Calculated properties

Crystal & Case & Method & Remark & Forward reaction barrier from the adsorbed state [eV] & Transition-state energy relative to the separated reactants [eV] & Reverse barrier from the adsorbed products [eV] \\
\hline
otherwise clean AlN(10$\bar{1}$0) surface & reaction Al(CH3)3(g) + NH2* → NH(Al(CH3)2)* + CH4(g) (exchange with a surface group; the two bonds swap partners) at a surface Al atom, a neighbouring N bears H, 1.23 nm² cell & HSE06-D3(BJ)//r²SCAN+rVV10 & not checked against measurements & 1.76 & -0.79 & 2.28 \\